Q: What does HSE06 give for trigonal Hf3TaSe8 (space group P-3m1)?
A: The calculated band gap is 0.00 eV.

Task: estimate the DD-r2SCANH result for C6H10F6N2Si (space group P2/c).
Answer: calculated band gap 7.81 eV

Q: What does HSE06 give for orthorhombic Pd3Cu3Au2 (space group Cmmm) ((001) biaxial strain, ε = -1%)?
A: The calculated band gap is 0.00 eV.

Task: estimate the MS0 result for tetragonal TaAg2Al2Ge (space group I4/mmm).
Answer: calculated band gap 0.00 eV

Q: What does ωB97X give for triclinic C14N2H6SeS (space group P1) (external pressure of 3 GPa)?
A: The calculated band gap is 6.61 eV.

Q: What does HSEsol give for orthorhombic CoRh (space group Pnma) (fixed CoNi cell) (remark: doubtful: it relaxed to a cell whose proportions differ from the given one's by over 8%)?
A: The calculated band gap is 0.00 eV.

Q: What does B1WC give for monoclinic InGaAl2BP5 (space group Cm)?
A: The calculated band gap is 1.47 eV.

Q: What does PBEsol give for SmNiO3 (space group Pm-3m) (started as P4/mmm)?
A: The calculated band gap is 0.00 eV.